Calculated properties

At the DFT (r2SCAN) level, TaFe₆P₄ [P6̄m2] shows a net moment of 0.00 μB per atom.
At the DFT (r2SCAN) level, YCo3Ag3 [Cmcm] (remark: the magnetic order is undecided) shows a net moment of 0.75 μB per atom.